Computed values

| Crystal | Case | Theory | Remark | Oxygen-17 quadrupolar coupling C_Q [MHz] |
|---|---|---|---|---|
| low-density a-InGaZnO$_{4}$ (ρ = 5.24 g/cm³) | O atom (bonded to 2 In, 1 Ga and 1 Zn; 2.63 Å from the defect) at an O vacancy holding one H (charge +1; as H on metal; the missing O was bonded to 2 In and 2 Zn; nearest metals In at 2.0 Å, Zn at 2.2 Å, In at 2.2 Å, Zn at 2.3 Å and Ga at 3.4 Å) | LAK on r2SCAN geometries | such values missed their lab check; a learned potential made the glass | 2.23 |